Simulation summary

PbGaAlTe4 (P4/nbm) by LDA (remark: without LO-TO splitting) => highest zone-center phonon frequency 329 cm⁻¹
monoclinic CHgP₂ (P2₁/c) by rVV10 => volume 23.6 Å³ per atom